With HSE06 ΔSCF on r²SCAN+rVV10 geometries, we obtain for a Sn atom (bonded to 4 N, and to O of the surface) of intact adsorbed Sn(NMe2)4 on non-crystalline HfO2 carrying 6.7 OH per nm² of surface (0.84 nm⁻² coverage) (remark: its lab check passed, but had no case like this; one small patch, and a learned potential made the glass; its calibration, in a metal, may not carry over; at best metastable, as a reacted form is lower; a bond of the surface opens) a core-level Sn 3d5/2 binding energy (from the vacuum level of the adsorbate-free surface, calibrated to one measured line) of 491.23 eV.
With PBEsol ΔSCF on r²SCAN+rVV10 geometries, we obtain for a Sn atom (in C6H18N3Sn; bonded to 3 N, and to Ru of the surface) of reacted Sn(NMe2)4 (split into C6H18N3Sn (on Ru) and C2H6N (on Ru)) on bare Ru(0001) (coverage 0.99 per nm²) (remark: its lab check passed, but had no case like this; its calibration, in a metal, may not carry over; other products may be lower) a core-level Sn 3d5/2 binding energy (from the Fermi level, calibrated to one measured line) of 485.49 eV.
Calculations on a Sn atom (in C6H20N3Sn, which has no bond to the surface; bonded to 3 N) of reacted Sn(NMe2)4 (split into C6H20N3Sn (with H2 from the slab, with no bond to the surface) and C2H7N (with H from the slab, with no bond to the surface)) on O-terminated TiN(111) (1 ML of O on the sites of the next N layer, with H on one third of the O atoms) (1.08 nm⁻² coverage) with RPBE ΔSCF on r²SCAN+rVV10 geometries (remark: its lab check passed, but had no case like this; an idealized termination; its calibration, in a metal, may not carry over; other products may be lower; the hole is probably overscreened in this small cell; a charge-transfer final state, so the main line may lie higher) yield a core-level Sn 3d5/2 binding energy (from the Fermi level, calibrated to one measured line) of 486.51 eV.
With HSE06 ΔSCF, we obtain for an added Sn atom (bonded to 6 O at 1.99 to 2.13 Å; 3.1 Å into the amorphous In3GaZn2O8 from the interface) at Sn on In's site with added H (charge +2; 4.4 Å into the amorphous In3GaZn2O8 from the interface) in a stack of amorphous HfO2 on amorphous In3GaZn2O8 (remark: atoms' shifts narrowly missed their lab check; one small model of the interface) a core-level Sn 3d5/2 binding energy (from the valence band maximum of amorphous In3GaZn2O8, calibrated to one measured line) of 485.07 eV.
With HSE06 ΔSCF on r²SCAN+rVV10 geometries, we obtain for a Sn atom (bonded to 4 N, and to 2 O of the surface) of intact adsorbed Sn(NMe2)4 on clean amorphous InGaZnO4 surface (0.86 nm⁻² coverage) (remark: its lab check passed, but had no case like this; one small patch, and a learned potential made the glass; its calibration, in a metal, may not carry over) a core-level Sn 3d5/2 binding energy (from the vacuum level of the adsorbate-free surface, calibrated to one measured line) of 492.68 eV.
With RPBE ΔSCF on r²SCAN+rVV10 geometries, we obtain for a Sn atom (bonded to 2 Cl) of gaseous tin dichloride (SnCl2) (isolated molecule) (remark: its calibration, in a metal, may not carry over) a core-level Sn 3d5/2 binding energy (from the vacuum level, calibrated to one measured line) of 493.96 eV.
Calculations on a Sn atom (in C6H20HfN3O3Sn; bonded to O and 3 N) of the adsorbed product of the step Hf-O-H* + Sn(NMe2)4 → Hf-O-Sn(NMe2)3* + HNMe2 (earlier: HfCl4 binds at O-H and loses Cl as HCl, then H2O replaces the grafted group's Cl with OH, releasing HCl (three times)) on α-cristobalite SiO2(101) surface with 4.9 single silanol groups per nm² (0.61 nm⁻² coverage) with HSE06 ΔSCF on r²SCAN+rVV10 geometries (remark: its lab check passed, but had no case like this; its calibration, in a metal, may not carry over; the product may have lower forms) yield a core-level Sn 3d5/2 binding energy (from the vacuum level of the adsorbate-free surface, calibrated to one measured line) of 492.52 eV.
With PBEsol ΔSCF on r²SCAN+rVV10 geometries, we obtain for fluorinated rutile SnO2(110), with 4.7 terminal F and 4.7 bridging F per nm² (remark: its lab check passed, but had no case like this; its calibration, in a metal, may not carry over) a core-level Sn 3d5/2 binding energy (interior line, about 7 Å deep, from the vacuum level, calibrated to one measured line) of 494.28 eV.